At the rev-vdW-DF2 level, CH2CH adsorbed on Rh(211) shows a shortest bond from adsorbate C to surface Rh of 2.00 Å, a longest C-H bond length within the adsorbate of 1.10 Å and a C-C bond length within the adsorbate of 1.41 Å.